First-principles data

* tetragonal lanthanum dicarbide: PBEsol, quasi-harmonic to first order average linear thermal expansion coefficient at room temperature (PBEsol) 9.3 ppm/K, DFT-PBEsol average linear TEC in the range 300–1000 K 10.2 ppm/K, GGA-PBEsol mean Grüneisen coefficient at room temperature 1.35
* actinium scandium oxide (AcScO$_{3}$) in R-3c, #167: r2SCAN calculated energy gap 4.60 eV